First-principles data

ordered AlP0.5As0.5 (space group No. 115) / PBE / calculated band-gap energy: 1.3 eV
ZrCo6Ge3Si3 (space group No. 187), at 6 GPa / MS2 / calculated band-gap energy: 0.0 eV